Simulation summary

With r2SCAN, we obtain for MgNb$_2$B$_6$ in P6/mmm, hexagonal a closest B–B contact distance of 1.77 Å, a Mg–B nearest-neighbor distance of 2.44 Å and a Nb–B nearest-neighbor distance of 2.45 Å.
Calculations on CsK2PdO2 in Pnnm with r2SCAN+rVV10 yield an electron band mass of 9.80 mₑ.